At the transition-state theory on HSE06-D3(BJ)//r2SCAN+rVV10 level, the reaction O-H* + Ru(EtCp)(dmpd) → O-Ru(EtCp)* + Hdmpd (Ru(EtCp)(dmpd) = (2,4-dimethylpentadienyl)(ethylcyclopentadienyl)ruthenium) at a full inhibitor layer of (dimethylamino)trimethylsilane (bound by SiMe3(NMe2) + H* → SiC3H9* + C2H7N; 2.8 per nm²) on amorphous SiO2 surface with an OH density of 4.1 nm⁻² (cell footprint 1.45 nm², gas pressure set to 10 Pa) (remark: not checked against measurements; from a constrained structure, not a true saddle; one patch of a glass that a learned potential made; the slab has a lower form; with estimated vibrations) shows a log₁₀ of the net reaction rate per surface site (s⁻¹) at 150 °C, side reactions ignored of -29.9, a log₁₀ of the net reaction rate per surface site (s⁻¹) at 250 °C, side reactions ignored of -24.5 and a log₁₀ of the net reaction rate per surface site (s⁻¹) at 350 °C, side reactions ignored of -20.8.
At the transition-state theory on r2SCAN+rVV10 level, the reaction [C5H4N]* + HfI4 → I* + [C5H4N]HfI3* at a full inhibitor layer of pyridine (bound by pyridine → C5H4N* + ½ H2; 4.7 per nm²), less one molecule per cell, on clean Cu(111) surface (cell footprint 1.48 nm², gas pressure set to 10 Pa) (remark: not checked against measurements; a higher saddle may lie on the way; a product has no bond to the surface, and might desorb; the product can fall back, so it assumes a further step that takes 1 s; with estimated vibrations) shows a log₁₀ of the net reaction rate per surface site (s⁻¹) at 150 °C, side reactions ignored of 4.0, a log₁₀ of the net reaction rate per surface site (s⁻¹) at 250 °C, side reactions ignored of 2.5 and a log₁₀ of the net reaction rate per surface site (s⁻¹) at 350 °C, side reactions ignored of -0.2.
According to transition-state theory on rev-vdW-DF2//r2SCAN+rVV10, the reaction O-H* + WCl5 → O-WCl4* + HCl at a full inhibitor layer of acetic acid (bound by AcOH + OH* → C2H3O2* + H2O; 5.4 per nm²), less one molecule per cell, on amorphous Al2O3 surface with an OH density of 7.2 nm⁻² (cell footprint 1.11 nm², gas pressure set to 10 Pa) (remark: not checked against measurements; from a constrained structure, not a true saddle; one patch of a glass that a learned potential made; the reference layer relaxed to a lower form; the slab has a lower form; with estimated vibrations) has a log₁₀ of the net reaction rate per surface site (s⁻¹) at 250 °C, side reactions ignored of -17.6, a log₁₀ of the net reaction rate per surface site (s⁻¹) at 400 °C, side reactions ignored of -13.8 and a log₁₀ of the net reaction rate per surface site (s⁻¹) at 550 °C, side reactions ignored of -11.3.
At the transition-state theory on rev-vdW-DF2//r2SCAN+rVV10 level, the reaction Hf(MeCp)2Me(OMe) → C14H19HfO* + H* (by C-H scission; Hf(MeCp)2Me(OMe) = methoxo(methyl)bis(methylcyclopentadienyl)hafnium) at a full inhibitor layer of acetic acid (bound by AcOH → C2H3O2* + ½ H2; 7.6 per nm²), less one molecule per cell, on clean Ru(0001) surface (cell footprint 1.57 nm², gas pressure set to 10 Pa) (remark: not checked against measurements; a product has no bond to the surface, and might desorb; assumes that the H is carried off; with estimated vibrations) shows a log₁₀ of the net reaction rate per surface site (s⁻¹) at 150 °C, side reactions ignored of -21.0, a log₁₀ of the net reaction rate per surface site (s⁻¹) at 250 °C, side reactions ignored of -17.9 and a log₁₀ of the net reaction rate per surface site (s⁻¹) at 350 °C, side reactions ignored of -15.7.